[DFT-PBEsol] Pt2S2SeTe, two-dimensional crystal (remark: doubtful): ionization potential = 6.2 eV
[DFT-PBE] (11-20) AlGa2P3 surface in #156, 5.8 Å film: E_surf = 0.8 J/m^2